formula; case; functional; remark; centroid of the third-lowest spin-majority V d resonance in the CB relative to E_VBM [eV]; bottom of the third-lowest majority-spin V d level in the conduction band (above the valence band edge) [eV]; top of the third-lowest majority-spin V d level in the conduction band (above the valence band edge) [eV]; filling of the third-lowest majority-spin V d level in the conduction band [%]; share on V of the third-lowest majority-spin V d level in the conduction band [%]
V-doped InGaZnO4 (R3m, 11.1% of In sites substituted, 1.4×10²¹ cm⁻³); periodically doped crystal, Ga and Zn segregated by layer, neutral dopants in a Cs configuration, cell held at the pristine r2SCAN size and shape, no spin-orbit interaction; r2SCAN; "not checked against measurements; another form is close in energy, and other methods may prefer it; the relaxation didn't fully converge"; 5.33; 4.89; 5.59; 0.0; 43